Task: estimate the r2SCAN result for zirconyl sulfate [Pnma, no. 62].
Answer: Zr 4d electron count per atom (filled states) 1.8, occupied Zr 4d band centre relative to the VBM -3.51 eV, S 3p electron count per atom (filled states) 1.2, occupied S 3p band centre relative to the VBM -6.99 eV, O 2p electron count per atom (filled states) 4.9 and occupied O 2p band centre relative to the VBM -3.19 eV

Q: What does r2SCAN+rVV10 give for IK₅O₂Pd [P4/mmm, no. 123]?
A: The ⟨V_Bader⟩(K) is 22.9 Å3, the ⟨V_Bader⟩(Pd) is 39.7 Å3, the ⟨V_Bader⟩(O) is 17.7 Å3 and the ⟨V_Bader⟩(I) is 58.9 Å3.

Q: What does r2SCAN+rVV10 give for Ag₂CdSiTe₄ [I4̄2m, no. 121]?
A: The bulk modulus B0 is 48 GPa.

Task: estimate the HSE06 result for AmO₁₂Sb₅ [R3̄m, no. 166].
Answer: computed electronic band gap 3.3 eV

Task: estimate the r2SCAN+rVV10 result for KCeSiSe4 [P21].
Answer: average volume per atom 28 Å^3/atom

Task: estimate the r2SCAN result for Ba2Pd4As3P [P-4m2].
Answer: reflection dip wavelength λ_dip 470 nm and reflectivity at the dip 21 %

Q: What does r2SCAN give for Fe₃Ge₂Sc [P6₃/mmc, no. 194]?
A: The stiffness coefficient c11 is 207 GPa, the stiffness coefficient c12 is 124 GPa, the stiffness coefficient c13 is 50.6 GPa, the stiffness coefficient c33 is 153 GPa and the stiffness coefficient c44 is 67.7 GPa.

Task: estimate the r2SCAN+rVV10 result for AuBi₆Rh [C2/m, no. 12].
Answer: ΔEf 0.0 eV/atom

Task: estimate the r2SCAN result for GaPd₃ [P4/mbm, no. 127].
Answer: stiffness coefficient c11 252 GPa, stiffness coefficient c12 109 GPa, stiffness coefficient c13 140 GPa, stiffness coefficient c33 238 GPa, stiffness coefficient c44 65.1 GPa and stiffness coefficient c66 36.1 GPa

Task: estimate the r2SCAN result for the 119Sn Mössbauer spectrum of GaSnSrZn₂ [I4mm, no. 107].
Answer: δ(Sn) relative to CaSnO₃ or SnO₂ 1.87 mm/s, quadrupole splitting (QS) at the Sn site -0.18 mm/s, Sn-site Vzz 2.12 ×10²¹ V/m² and Sn quadrupolar asymmetry parameter ηQ 0.00

Q: What does r2SCAN give for Zr2Au6Al [C2/m]?
A: The bandgap calculated with spin–orbit coupling (SOC) is 0.00 eV.

Q: What does r2SCAN give for MoO₃₃Ta₁₂ [C2, no. 5]?
A: The me* (DOS) is 0.95 m_0, the effective density of states at the conduction band edge at 300 K is 2.3e+19 cm⁻³, the ΔE to next CB is 0.05 eV, the mh* is 12 m_0, the DOS effective mass m*_DOS (holes) is 8.2 m_0 and the effective density of states at the valence band edge at 300 K is 5.9e+20 cm⁻³.